crystal & space group & system & functional & remark & average O–In bond length (3 bonds) for the second of the defect's two O atoms (64-site supercell, single k-point) [Å] & mean O–In distance (one O of the defect pair to 3 In neighbours, 64-site cell, 1 k-point) [Å] \\
\hline
cubic indium(III) phosphide & F-43m & O–O defect pair (OP–OP), q = +2, C2v & HSE06 at r²SCAN's lattice & the structure may be metastable in r2SCAN & 2.202 & 2.195 \\